Computed values

DFT (r2SCAN) run on MgSnN2 (010) (Pna21) finished: surface energy = 1.8 J m⁻²
r2SCAN+U run on CaCrF5 (11-2) (C2/c) finished: surface energy = 0.6 J m⁻²
DFT (r2SCAN) run on HfNbO4 (100) (I41md) finished: surface energy = 0.9 J m⁻²
DFT (r2SCAN) run on Y3Au4Zn2 (Amm2), (140) surface finished: surface energy = 1.2 J m⁻²